## silanol-terminated SiO₂(101) in the α-cristobalite structure, αOH = 4.9 OH/nm² (single silanols only), reaction O-Ni(acac)* + H2O → O-Ni(OH)* + Hacac (co-reactant's ligand exchange; following O-H* + Ni(acac)2 → O-Ni(acac)* + Hacac; the grafted Ni is bonded to one O and one OH of the surface), 1.63 nm² cell
transition-state theory on HSE06-D3(BJ)//r2SCAN+rVV10 results
remark: r2SCAN+rVV10 missed its lab check on barriers; the products lie above the transition state; the saddle may be that of another motion
log10 of the number of barrier crossings per second per free site from the gas at 1 Torr, 100 °C: -12.3
log10 of the number of barrier crossings per second per free site from the gas at 1 Torr, 200 °C: -9.2
log10 of the number of barrier crossings per second per free site from the gas at 1 Torr, 300 °C: -7.2
log10 of the number of barrier crossings per second per free site from the gas at 1 Torr, 400 °C: -5.8
log10 of the rate constant in s⁻¹ from the adsorbed state at 100 °C: -11.1
log10 of the rate constant in s⁻¹ from the adsorbed state at 200 °C: -6.0